DFT results

compound	system	method	remark	result
Sc-doped wurtzite GaN with Sc on 25% of cation sites	(0001) monodomain film, in-plane biaxial strain +1%, a single quasi-random Ga36Sc12N48 configuration	DFT (LDA)	not checked against measurements	e33 1.89 C/m2; e31 -0.50 C/m2; e15 -0.24 C/m2; effective piezoelectric stress coefficient e31,f of a clamped film -1.42 C/m2
wurtzite ZnO with Be on 8.33% of the cation sites	(0001) film at -1% biaxial strain, one quasi-random Zn44Be4O48 cell, single domain	DFT (LDA)	not checked against measurements	e33 1.16 C/m2; e31 -0.75 C/m2; e15 -0.56 C/m2; effective piezoelectric stress coefficient e31,f of a clamped film -1.29 C/m2
wurtzite AlN with Ga on 16.7% of the cation sites and Gd on 16.7% of the cation sites	stress-free, one quasi-random Al32Ga8Gd8N48 cell, single domain	DFT-r2SCAN	not checked against measurements	e33 1.44 C/m2; e31 -0.57 C/m2; e15 -0.38 C/m2; effective piezoelectric stress coefficient e31,f of a clamped film -1.10 C/m2
Hf0.5Zr0.5O2:(Y,Ta) in the polar Pca2₁ phase, on 6.25% and 6.25% of cation sites respectively	ε_biax = -2%, (001) film, one Hf14Zr14Y2Ta2O64 SQS, monodomain, axes: 1 long, 3 along P (P = 0 in fluorite)	r2SCAN+rVV10	not checked against measurements	e33 -0.92 C/m2; e31 -0.90 C/m2; e32 -1.66 C/m2; e15 -0.03 C/m2; e24 0.85 C/m2
La-doped wurtzite AlN with La on 33.3% of cation sites	(0001) monodomain film, in-plane biaxial strain +1%, a single quasi-random Al32La16N48 configuration	DFT-r2SCAN	not checked against measurements	e33 1.19 C/m2; e31 -0.75 C/m2; e15 -0.70 C/m2; effective piezoelectric stress coefficient e31,f of a clamped film -1.26 C/m2
wz-AlN:Zn,Zr with 8.33% Zn and 8.33% Zr as percentages of all cation sites	(0001) monodomain film, in-plane biaxial strain -2%, a single quasi-random Al40Zn4Zr4N48 configuration	DFT (LDA)	not checked against measurements	e33 1.55 C/m2; e31 -0.84 C/m2; e15 -0.54 C/m2; effective piezoelectric stress coefficient e31,f of a clamped film -1.39 C/m2
ZrO2:(Al,Ta) in the polar Pca2₁ phase, on 6.25% and 6.25% of cation sites respectively	ε_biax = -2%, (001) film, one Zr28Al2Ta2O64 SQS, monodomain, axes: 1 long, 3 along P (P = 0 in fluorite)	r2SCAN+rVV10	not checked against measurements; functionals disagree widely	e33 -0.90 C/m2
polar orthorhombic (Pca21) HfO2	(001) film at 0% biaxial strain, single domain, axis 1 the long one and 3 along the polarization as counted from fluorite	DFT (LDA)	not checked against measurements	e33 -1.47 C/m2; e31 -1.27 C/m2; e32 -1.36 C/m2; e15 -0.16 C/m2; e24 0.71 C/m2